Task: estimate the r2SCAN result for Ni migration by the interstitial mechanism in MoC [P-6m2] (remark: not checked against measurements).
Answer: in-plane migration barrier, (001) plane 2.75 eV, upper bound on the migration barrier for three-dimensional diffusion 4.45 eV and highest saddle-point energy along the Ni diffusion path relative to bulk Ni 7.75 eV

Q: What does ωB97M-V/SMD//B3LYP-D4 give for the aqueous cleavage of the Ge-Ge bond of Ge(GeH3)(OH)2-GeH3 (a cluster model of germanium) by HF with HCl (3 further explicit waters, etchant at 1 mol/L, its parts already together, associative path) (remark: this method missed its lab check)?
A: The free energy of the pre-reaction complex with respect to the isolated reactants at 25 °C is -2.2 kJ/mol.

Task: estimate the DD-PBE0 on HSE06 geometries result for the tin–tellurium complex (Sn_Si–Te_Si) in diamond cubic silicon [Fd-3m] (charge +1, spin 1/2, about C3v symmetry, nucleus: Si with 4 Si at 2.35 to 2.36 Å, 3.62 Å from the atom with the most spin, mean of 6 alike) (remark: probably depends on the cell's size).
Answer: spin-up minus spin-down electron count in the atom's Voronoi cell 0.010 electrons

Q: What does HSE06 give for substitutional chromium on the silicon site (Cr_Si) in zinc-blende SiGe (an ordered alloy, charge 0, spin 1, about Td symmetry, nucleus: Ge with 3 Si at 2.39 Å and 1 Cr at 2.48 Å, 2.48 Å from the atom with the most spin, mean of 4 alike) (remark: may be spin-contaminated; the isotropic part lacks core polarization)?
A: The ⁷³Ge A-tensor principal component with the smallest absolute value is 32.7 MHz, the ⁷³Ge A-tensor principal component (second largest in magnitude) is 32.7 MHz and the largest-magnitude principal value of the ⁷³Ge hyperfine tensor is 49.6 MHz.

Task: estimate the HISS result for interstitial H near the interface of pseudomorphic Si on Si0.75Ge0.25(001) (4.1 Å into the Si0.75Ge0.25 from interface 1, bonded to 2 Si at charge +1, bonded to 1 Si at charge -1) (remark: one site in one model; shallow levels aren't counted).
Answer: stable charge state at the VBM of Si0.75Ge0.25 1 e and q (E_F at Si0.75Ge0.25 CBM) -1 e

Task: estimate the LAK with a full core hole on r2SCAN geometries result for the mean spectrum of 8 random O atoms in non-crystalline In2O3 (defect-free, quenched sample 5, 1 eV broadening, energy scale calibrated to ZnO's measured peak) (remark: not checked against measurements; a learned potential made the glass).
Answer: O K-edge XAS peak cross-section (1st of 2 peaks) 1.01 Mb and O K-edge XAS peak cross-section (peak 2 of 2) 0.63 Mb

Q: What does HSE06 give for Cr on La's site in hexagonal La2O3 [P-3m1] (charge -2, spin 5/2, about C1 symmetry, nucleus: La with 8 O at 2.35 to 2.92 Å, 5.52 Å from the atom with the most spin) (remark: hardly checked against measurements for such a metal; this charge is never the stable one; the ground state is unsure; the isotropic part lacks core polarization)?
A: The isotropic part of the ¹³⁹La hyperfine tensor is 2.26 MHz and the anisotropic ¹³⁹La hyperfine coupling constant b (A∥ = a + 2b) is 0.26 MHz.

Q: What does r2SCAN ΔSCF give for the indium–indium complex (In_Ga–In_Ga) in β-gallium(III) oxide [C2/m] (charge 0, on the Ga site with 6 O at 1.94 to 2.07 Å, atom: O with 2 Ga at 1.86 to 2.06 Å and 2 In at 2.16 to 2.20 Å, 2.2 Å from the defect) (remark: such values missed their lab check)?
A: The O 1s core-level shift relative to the same site in the perfect crystal is -0.10 eV, the O 1s core-level binding energy shift relative to the average over O sites in the perfect crystal is 0.01 eV, the initial-state component of the oxygen 1s XPS chemical shift, referenced to the same crystallographic site in the defect-free host is -0.07 eV and the screening contribution to the O 1s binding-energy shift with respect to the corresponding site in the pristine crystal is -0.03 eV.

Task: estimate the B3LYP-D4/C-PCM result for the aqueous cleavage of the Si-H bond of Si(SiH3)F2-H (a cluster model of silicon) by acid hydrolysis with H3O⁺ (3 further explicit waters, etchant at 1 mol/L, associative path) (remark: this method missed its lab check; probably too high, as the hydronium must stay beside the bond).
Answer: free-energy increase ΔG at 25 °C between the two states identified by ωB97M-V as setting the barrier 106.7 kJ/mol

Task: estimate the scalar-relativistic CCSD(T) result for a neutral V atom interacting with a neutral Co atom in vacuum (lowest electronic state found, head-on collision, by centre-of-mass energy) (remark: not checked against measurements; less sure, as one determinant describes the pair poorly).
Answer: closest-approach distance at 1 eV 1.502 Å, closest-approach distance at 3 eV 1.413 Å and closest-approach distance at 3000 eV 0.3497 Å

Task: estimate the transition-state theory on rev-vdW-DF2//r2SCAN+rVV10 result for the etch step (*O)SiF3 + *Si-F → *O-*Si + SiF4(g) (SiF4 leaving, with a neighbour's F; once the site has reacted with 1 HF) on α-quartz SiO2(0001) with 9.7 × 10¹⁴ F atoms/cm² (1.44 nm² cell) (remark: r2SCAN+rVV10 missed its lab check on barriers).
Answer: log (base 10) of the elementary rate constant for barrier crossing, in 1/s, at a temperature of 25 °C -36.2, log (base 10) of the elementary rate constant for barrier crossing, in 1/s, at a temperature of 250 °C -15.7 and log (base 10) of the elementary rate constant for barrier crossing, in 1/s, at a temperature of 600 °C -4.8

Q: What does LAK on r2SCAN geometries give for C-substituted InAlP2 (P-4m2, 12.5% of the Al sublattice, dopant concentration 1.4×10²¹ cm⁻³) (ordered alloy, periodic array of neutral dopants, at the undoped r2SCAN lattice, site symmetry m, no spin-orbit coupling) (remark: not checked against measurements; another form is close in energy, and other methods may prefer it; the valence band edge is ill-defined)?
A: The calculated mean energy of the lowest minority-spin impurity band in the gap above the valence band edge is 0.09 eV, the calculated bottom of the lowest minority-spin impurity band in the gap, above the valence band edge is -0.14 eV, the calculated top of the lowest minority-spin impurity band in the gap above the valence band edge is 0.38 eV, the occupancy of the lowest minority-spin impurity band in the band gap is 100 %, the C-projected weight of the lowest spin-minority gap impurity band is 1 % and the projected weight on the carbon dopant's neighbours of the lowest minority-spin impurity band in the band gap is 48 %.